First-principles data

* ordered Mg0.125Zn0.875Se (F-43m, cubic), Er atom occupying a Mg lattice site, ordered alloy: DFT-HSE06 distance from the Er atom to its nearest neighbour, Se (charge +1) 2.67 Å, displacement of the Er atom from the lattice site (charge +1) 0.03 Å